{"formula": "NiSi", "sg": "#62", "case": "(2 0 1) surface, outer planes as cut: Ni/Si/Si/Ni at depths of 0.0/0.4/0.6/1.0 Å, axes: 5.2 × 3.4 × 5.6 Å", "xc": "RPBE//rev-vdW-DF2", "remark": "not checked against measurements", "vacuum work function [eV]": 4.63, "expt.": "NiSi (Pnma): work function 4.82 eV"}
{"formula": "clean Al(111)", "case": "Cl atom (bonded to Al of the surface) of the adsorbed product of the step HfCl4 → HfCl3* + Cl*, coverage = 0.91/nm2", "xc": "r²SCAN ΔSCF on r²SCAN+rVV10 geometries", "remark": "its lab check passed, but had no case like this; the product may have lower forms", "Fermi-referenced Cl 2p3/2 XPS binding energy calibrated to a single measured peak [eV]": 197.99}
{"formula": "Al(C2H5)2F(a) → Al(C2H5)F(a) + C2H5(a), CoAl(110), Al/Co termination", "xc": "harmonic transition-state theory on r²SCAN+rVV10//rev-vdW-DF2", "remark": "the same calculation in rev-vdW-DF2 missed its lab check on barriers; the slab's lower magnetic state isn't used", "base-10 logarithm of the forward reaction rate constant in s⁻¹ at 200 °C": 12.6, "base-10 logarithm of the forward reaction rate constant in s⁻¹ at 300 °C": 12.6, "base-10 logarithm of the forward reaction rate constant in s⁻¹ at 400 °C": 12.6, "log10 of the reverse rate constant in s⁻¹ at 300 °C, per site at unit coverages": 7.9, "log10 of the reaction probability per gas-surface collision at 300 °C": 0.0}
{"formula": "monoclinic ZrO2", "sg": "P21/c", "case": "Li on Zr's site, net spin 1 μB at charge 0 and 0 μB at charge -1", "xc": "HISS", "remark": "the host also self-traps holes; from an extrapolated curve; such barriers missed their lab check, and real ones can be far lower", "classical hole trapping barrier from configuration-coordinate potential energy curves, defect charge -1 before capture [eV]": 0.03}
{"formula": "H–Si(111) (one Si–H bond per surface Si)", "case": "cell's unreacted Si-H bonds (5, held in place) around the step Si-H* + MoO2Cl2 → Si-MoO2Cl* + HCl, 1.2 nm² surface cell", "xc": "PBEsol Born charges", "remark": "not checked against measurements; the product may have lower forms; rough, from few k-points", "total integrated IR intensity of their stretching bands after the step (out-of-plane polarization) [km/mol]": 26}
{"formula": "Co–Y pair (neutral atoms, isolated)", "case": "lowest state found, referenced to the free atoms", "xc": "scalar-relativistic LDA", "remark": "not checked against measurements", "E_int at R = 1.2 Å [eV]": 29.51, "E_int at R = 1.3 Å [eV]": 14.61, "E_int at R = 1.4 Å [eV]": 5.580, "E_int at R = 1.5 Å [eV]": 0.260, "E_int at R = 1.6 Å [eV]": -2.738, "E_int at R = 1.8 Å [eV]": -5.047}
{"formula": "TaC", "sg": "#225", "case": "bound Cl–vacancy pair, with the vacancy on the Ta site,, Cl next to 5 Ta and 9 C, host C displaced off the lattice sites, including the vacancy's formation, Cl taken from HCl with release of H2, removed Ta referred to the pure element", "xc": "PBEsol on rescaled r²SCAN geometries", "remark": "not checked against measurements", "heat of solution without zero-point correction [eV]": 7.95, "heat of solution with the ZPE correction calculated in r2SCAN [eV]": 7.96}
{"formula": "α-In2Se3 bilayer whose upper layer (4-fold side down) shifts laterally from BcCaB to CaAbC over an AcBbA lower layer (4-fold side up)", "case": "P⊥ = 1 GPa, sites bottom → top, anions uppercase", "xc": "rev-vdW-DF2", "remark": "not checked against measurements; a layer's own planes slip at some shifts, so it may keep its form only by symmetry; sensitive to the choice of valence shells", "ideal interlayer shear strength [MPa]": 492}